Calculated properties

According to CCSD(T)//ωB97X-D3(BJ), the gas-phase dissociative ionization e⁻ + SnMe2(CF3) → SnMe(CF3) + CH3⁺ + 2 e⁻ (remark: not checked against measurements) has a 0 K thermochemical threshold energy of 11.38 eV.

According to rev-vdW-DF2//r²SCAN+rVV10, EtSH adsorbed on bare amorphous Al2O3 (coverage 0.90 per nm², reacted: split into C2H5S (on Al) and H (on O), 1 S-H bond opened) (remark: not checked against measurements; one small patch, and a learned potential made the glass; other products may be lower) has an adsorption energy of the reacted state relative to the gas-phase molecule (negative if exothermic) of -1.62 eV.

At the RPBE on r²SCAN+rVV10 geometries level, a ferroelectric o-phase (Pca21) Hf0.5Zr0.5O2 (001) layer between two grounded N-terminated NbN (111) contacts (tFE = 8 cation layers, ordered cations, B1-NbN strained to the FE lattice, abrupt monodomain model, P vs. cubic fluorite) (remark: not checked against measurements; an electrode reconstructed) shows an out-of-plane internal field E_int in the film (positive if parallel to the polarization) of 9.5 MV/cm.

According to BEEF-vdW on rev-vdW-DF2 geometries, an ordered monolayer of the phosphonic acid C8H19O3P (R-PO(OH)2 → RPO3* + H2, R = octyl) on unmodified rhodium (111) (4.02 molecules/nm², 1 per cell) (remark: this kind of calculation missed its lab check; such changes were mostly too negative) has a ΔΦ of -0.80 eV.

At the DFT (r2SCAN) level, vacancy-mediated migration of Au in Ta2C (P-3m1) (substitutional on the Ta site, paired with V_Ta) (remark: not checked against measurements) shows an impurity–vacancy binding energy (positive if attractive) of 1.11 eV.

According to BEEF-vdW on rev-vdW-DF2 geometries, an ordered monolayer of the phosphonic acid C11H25O3P (R-PO(OH)2 → RPO3H* + ½ H2, R = undecyl) on unmodified platinum (111) (remark: this kind of calculation missed its lab check; at one density or more, includes a rearrangement of the surface) has a grafting density giving the lowest per-molecule energy (of 3.75, 4.28 and 5) of 4.28 molecules/nm².

According to r²SCAN+rVV10, the etch step (*N)2Si(OH)2 + H2O(g) + H2O(g) → (*N)Si(OH)3 + *NH + H2O(g) (H2O breaking the Si-N back bond, with a second H2O as the proton's relay; once the site has reacted with 1 H2O) on a-Si3N4 with 4.3 NH2/nm² and 4.3 NH/nm² (reacting Si: initial d(Si-O) = 1.63, 1.66 Å, d(Si-N) = 1.75, 1.79 Å, 1.75 Å bond broken, 1.16 nm² supercell) (remark: one patch of a glass that a learned potential made; one site of one small amorphous model; the surface is metastable, as it has a lower form) has a zero-point energy term ΔZPE in the reaction barrier from the adsorbed state of -0.11 eV, a vibrational zero-point correction to the saddle-point energy relative to the infinitely separated reactants of 0.12 eV and a ZPVE correction to ΔE_coads of the two molecules in the pre-reaction state of 0.23 eV.

According to TASK on r²SCAN geometries, Zn2SnO4 (P4122), with 6.25% of Zn replaced by In (1.5 × 10^21 cm^-3) (ordered neutral dopants, site CN = 6 (O neighbors), undoped-host lattice (r2SCAN), site sym. 2, w/o SOC) (remark: not checked against measurements; another form is close in energy, and other methods may prefer it) has a doping-induced shift of the lowest VBM-derived level of -0.249 eV, a Bloch spectral weight of the lowest level of the split VBM of 12 %, an energy shift upon doping of the second-lowest component of the split valence band maximum of -0.061 eV, a VBM spectral weight (second split component from the bottom) of 46 %, a shift on doping of the third-lowest level of the split valence band edge of 0.000 eV and a spectral weight of the third-lowest component of the split valence band edge of 33 %.